First-principles data

Q: What does HISS give for orthorhombic InGa3As4 in Pmm2, No. 25 (-0.5% (010) biaxial strain)?
A: The lowest optical phonon frequency at Γ (imaginary shown as negative) is 65.54 1/cm.

Q: What does DFT-PBEsol give for tetragonal InAsO4 in I4_1/a, No. 88?
A: The lowest optical phonon frequency at Γ (imaginary shown as negative) is 119.9 1/cm, the orientationally averaged electronic relative permittivity ε_r,∞ is 4.763 and the directionally averaged long-wavelength refractive index is 2.182.

Task: estimate the DFT-PBEsol result for hexagonal RbAgSe in P6_3/mmc, No. 194.
Answer: lowest optical phonon frequency at Γ (imaginary shown as negative) 40.10 1/cm

Q: What does DFT-r2SCAN give for trigonal LaZrNi2Ge2 in P-3m1, No. 164?
A: The lowest optical phonon frequency at Γ (imaginary shown as negative) is 31.78 1/cm.